DFT results

Crystal; Case; Method; Remark; Result
aminated (001) surface of monoclinic HfO2 with 3.8 bridging NH2 and 3.8 bridging OH groups per nm²; O atom (bonded to N and Hf of the surface) of adsorbed atomic O, areal coverage of 0.95 per square nanometer; HSE06 ΔSCF on r²SCAN+rVV10 geometries; "not checked against measurements; the surface is metastable, as it has a lower form; at best metastable, as a reacted form is lower; a bond of the surface opens"; EB(O 1s) − EB(O 1s of O bonded to 2 H in gas-phase H2O) -4.19 eV
slab model of the tetragonal Hf0.5Zr0.5O2 (101) surface (P42/nmc, free-standing, 6 cation layers); hkl in the 3.6 × 3.6 × 5.2 Å setting, alternating-plane Hf/Zr ordering, unpassivated, 1 Ba-substituted Hf sites and 1 O vacancy per 45 Å² cell, dopants in the first cation layer from the surface; r²SCAN+rVV10; "not checked against measurements; the doped film is only metastable"; "Ba solution energy with rock-salt BaO as the Ba source and monoclinic HfO2 as the sink -1.888 eV per Ba; change in E_vac(dopant side) − E_vac(far side) due to doping -1.23 eV"